Formula; System; Theory; Remark; Minimum eigenvalue of ΔP_ij = P_ij(saddle) − ⟨P_ij(ground state)⟩, averaged over orientations, P being the elastic dipole tensor (positive for expansion) [eV]; Second-largest eigenvalue of the migration dipole tensor P_sad − ⟨P_gs⟩, ground state averaged over its orientations, positive sign for dilation [eV]; Largest principal value of the saddle-point elastic dipole tensor relative to the orientationally averaged ground-state dipole tensor (positive for lattice expansion) [eV]
rhombohedral LaAlO3; interstitial Mn (Mn_i) diffusion, path: the lowest for long-range travel, charge +2; PBEsol; "rough, as the host's stress is far from linear; a rival form or path lies close; the supercell may bias an open shell's anisotropy; not checked against measurements"; -7.5; -4.7; 20.3